Calculated properties

- SiO2 layer on Si0.75Ge0.25(001) strained to match silicon in-plane, Si dangling bond (backed by two Si and one Ge, a centre of the Pb family) with added Cl near the interface, 0.9 Å into the Si0.75Ge0.25 from interface 1: HISS (remark: one site in one model; shallow levels aren't counted; a lower structure may be missing) stable charge state across the Si0.75Ge0.25 band gap 0.00 e
- B on Si's site near the interface of pseudomorphic Si0.75Ge0.25 on Si(001), 3.4 Å into the Si from interface 1: TASK (remark: one site in one model; shallow levels aren't counted) stable charge state across the Si0.75Ge0.25 band gap -1 e
- an O vacancy with added S near the interface of HfO2/SiO2 on Si0.75Ge0.25(001) strained to Si, 0.1 Å into the amorphous SiO2 from interface 1, the upper (001) face of Si0.75Ge0.25 against SiO2: TASK (remark: one site in one model; shallow levels aren't counted) stable charge state across the Si0.75Ge0.25 band gap 0.00 e